Calculated properties

r²SCAN+rVV10 gives a single Cu adatom on W(110) covered by one pseudomorphic Mo layer (remark: the added element's arrangement is assumed) an adatom–Mo bond length (shortest) at the most stable site of 2.50 Å, a height h at the preferred adsorption site, above the top atom of the clean surface of 1.89 Å, a Bader charge q in the most favorable site of -0.28 e and an adatom spin moment magnitude (Hirshfeld) at the preferred adsorption site of 0.00 μB.

r²SCAN+rVV10 predicts that Si/Mo(110) (single adatom) has an adatom–Mo bond length (shortest) at the most stable site of 2.42 Å, a height h at the preferred adsorption site, above the top atom of the clean surface of 1.77 Å, a Bader charge q in the most favorable site of -0.37 e and an adatom spin moment magnitude (Hirshfeld) at the preferred adsorption site of 0.00 μB.